[r²SCAN+rVV10] C21H13N3O2 (P-1): average atomic basin volume of carbon from Bader analysis = 9.9 Å3, average atomic basin volume of hydrogen from Bader analysis = 6.6 Å3, average atomic basin volume of oxygen from Bader analysis = 17.1 Å3, average atomic basin volume of nitrogen from Bader analysis = 11.6 Å3
[r²SCAN+rVV10] C2H7AgN6O (P21/c): average atomic basin volume of silver from Bader analysis = 22.2 Å3, average atomic basin volume of carbon from Bader analysis = 6.7 Å3, average atomic basin volume of oxygen from Bader analysis = 18.9 Å3, average atomic basin volume of nitrogen from Bader analysis = 11.3 Å3, average atomic basin volume of hydrogen from Bader analysis = 4.0 Å3
[r2SCAN] ZrFeIrAl (F-43m): average atomic basin volume of zirconium from Bader analysis = 11.8 Å3, average atomic basin volume of iron from Bader analysis = 14.8 Å3, average atomic basin volume of iridium from Bader analysis = 26.0 Å3, average atomic basin volume of aluminum from Bader analysis = 6.6 Å3
[r2SCAN] VRh4Zn2Ga (P4/mmm): average atomic basin volume of vanadium from Bader analysis = 9.2 Å3, average atomic basin volume of rhodium from Bader analysis = 16.4 Å3, average atomic basin volume of zinc from Bader analysis = 10.4 Å3, average atomic basin volume of gallium from Bader analysis = 10.9 Å3
[r2SCAN] SrPtZnGe2 (I-4m2): average atomic basin volume of strontium from Bader analysis = 18.1 Å3, average atomic basin volume of platinum from Bader analysis = 24.5 Å3, average atomic basin volume of zinc from Bader analysis = 14.9 Å3, average atomic basin volume of germanium from Bader analysis = 20.6 Å3
[r²SCAN+U] Ba2CrNbO6 (P63/mmc): average atomic basin volume of barium from Bader analysis = 21.4 Å3, average atomic basin volume of chromium from Bader analysis = 7.7 Å3, average atomic basin volume of niobium from Bader analysis = 8.9 Å3, average atomic basin volume of oxygen from Bader analysis = 12.6 Å3
[r²SCAN+U] GaAl2VO6 (R3): average atomic basin volume of gallium from Bader analysis = 7.1 Å3, average atomic basin volume of aluminum from Bader analysis = 3.2 Å3, average atomic basin volume of vanadium from Bader analysis = 7.8 Å3, average atomic basin volume of oxygen from Bader analysis = 11.8 Å3
[r²SCAN+U] KLiPuCl5 (C2/c): average atomic basin volume of potassium from Bader analysis = 23.1 Å3, average atomic basin volume of lithium from Bader analysis = 3.8 Å3, average atomic basin volume of plutonium from Bader analysis = 20.5 Å3, average atomic basin volume of chlorine from Bader analysis = 37.2 Å3
[r²SCAN+rVV10] La4SbAs2S (Imma): average atomic basin volume of lanthanum from Bader analysis = 23.4 Å3, average atomic basin volume of antimony from Bader analysis = 41.4 Å3, average atomic basin volume of arsenic from Bader analysis = 35.6 Å3, average atomic basin volume of sulfur from Bader analysis = 32.1 Å3
[r2SCAN] NbCoIrAl (F-43m): average atomic basin volume of niobium from Bader analysis = 12.5 Å3, average atomic basin volume of cobalt from Bader analysis = 13.6 Å3, average atomic basin volume of iridium from Bader analysis = 25.3 Å3, average atomic basin volume of aluminum from Bader analysis = 6.1 Å3
[r²SCAN+U] Na3Ce5Cl18 (P-6): average atomic basin volume of sodium from Bader analysis = 10.1 Å3, average atomic basin volume of cerium from Bader analysis = 19.0 Å3, average atomic basin volume of chlorine from Bader analysis = 28.3 Å3
[r²SCAN+rVV10] C18H16FNO2S2 (P-1): average atomic basin volume of carbon from Bader analysis = 10.2 Å3, average atomic basin volume of hydrogen from Bader analysis = 6.4 Å3, average atomic basin volume of oxygen from Bader analysis = 18.5 Å3, average atomic basin volume of nitrogen from Bader analysis = 14.8 Å3, average atomic basin volume of sulfur from Bader analysis = 16.4 Å3, average atomic basin volume of fluorine from Bader analysis = 16.4 Å3